Q: What does LDA give for the antipolar Pbca phase of Hf₀.₂₅Zr₀.₇₅O₂ with Sr substituted on 6.25% of the cation sites and 3.12% of the O sites vacant for charge compensation (stress-free, one quasi-random Zr23Hf7Sr2O62 cell) (remark: not checked against measurements)?
A: The energy relative to the polar orthorhombic Pca2_1 phase is -18.9 meV per formula unit.